Computed values

* a free-standing (101) film of 6 cation layers cut from anatase (I41/amd) TiO2, 2×1 cell, bare, doped with 1 Zr for Ti per 39 Å² cell, dopants in the outermost cation layer: one-shot HSE06 on r2SCAN+rVV10 orbitals and geometries (remark: not checked against measurements) solution energy (taking up monoclinic ZrO2 and giving off rutile TiO2) 0.420 eV per Zr